When a (101)-cut slab of ZrO2 (roughly 15 Å in thickness, outermost O sites occupied by S) is calculated with DFT (PBE), the calculated VBM–CBM gap is 2.24 eV. We ran DFT (r2SCAN) on the CdHgTe2(11-20) surface in R3m, no. 160 (9.2 Å slab) and found that its calculated VBM–CBM gap is 1.29 eV.